First-principles data

Crystal, Case, Functional, Remark, Result
C at the Σ7 (321)[-111] symmetric tilt grain boundary in fcc Ir, "interstitial, 3.62 solute atoms per nm²", r²SCAN + Landauer transport, this method missed its lab check on pure metals' clean boundaries; the functionals differ widely on the added resistance; may not be converged, additional specific resistance due to the solute -0.079 fΩ m²; resistance–area product (RA) 0.676 fΩ m²; 1 − T̄ (T̄ = mean electron transmission probability) 57.5 %; Landauer conductance per unit area 0.8513 ×10¹⁵ S/m²
polar orthorhombic (Pca21) Hf0.5Zr0.5O2 with Gd on 12.5% of the cation sites and compensating vacancies on 3.12% of the O sites, "stress-free, one quasi-random Hf14Zr14Gd4O62 cell", HSE06, not checked against measurements, "Hill average of the bulk modulus, KH 196 GPa; VRH shear modulus 88 GPa"